First-principles data

## Pb<sub>7</sub>Bi<sub>4</sub>Te<sub>11</sub>Se<sub>2</sub> (space group P-1)
r2SCAN+rVV10 results
total magnetic moment per atom: 0.00 μB/atom

## Mn3TaO8 (space group C2/m)
hybrid DFT (HSE06) results
total magnetic moment per atom: 0.00 μB/atom

## Ti<sub>3</sub>Ru<sub>2</sub>O<sub>11</sub> (space group C2/c)
DFT (r2SCAN) results
total magnetic moment per atom: 0.00 μB/atom

## Cs<sub>2</sub>Tl<sub>8</sub>LuAl<sub>9</sub>Ge<sub>10</sub>O<sub>40</sub> (space group P-4)
hybrid DFT (HSE06) results
total magnetic moment per atom: 0.00 μB/atom

## Ba<sub>5</sub>Bi<sub>6</sub>O<sub>18</sub> (space group P1)
DFT (r2SCAN) results
total magnetic moment per atom: 0.00 μB/atom

## SrThRu<sub>8</sub>P<sub>24</sub> (space group Pm-3)
DFT (r2SCAN) results
total magnetic moment per atom: 0.00 μB/atom

## AlAs (space group Pbam)
DFT (r2SCAN) results
total magnetic moment per atom: 0.00 μB/atom

## AgAuInGaTe<sub>4</sub> (space group I-4)
HSE06+D3 results
total magnetic moment per atom: 0.00 μB/atom

## TiMo<sub>2</sub> (space group P-3m1)
revTPSS results
total magnetic moment per atom: 0.00 μB/atom

## Tl<sub>2</sub>SiTe<sub>2</sub>Se (space group P2<sub>1</sub>/c)
r2SCAN+rVV10 results
total magnetic moment per atom: 0.00 μB/atom

## Cs<sub>2</sub>Hg<sub>2</sub>CdSe<sub>3</sub>S (space group C2/m)
DFT (r2SCAN) results
total magnetic moment per atom: 0.00 μB/atom

## Cs4Mg7Sb14 (space group P23)
r2SCAN+rVV10 results
total magnetic moment per atom: 0.00 μB/atom